First-principles data

* PdNiInSn (space group No. 99): SevenNet-0 (machine-learned potential) lowest Γ-point phonon frequency excluding acoustic modes (imaginary reported as negative) 34.84 1/cm
* C14H16Ag2N6O8 (space group No. 2), at 2 GPa: PET-OMAD-S+D3(BJ) (machine-learned potential) lowest Γ-point phonon frequency excluding acoustic modes (imaginary reported as negative) -39.66 1/cm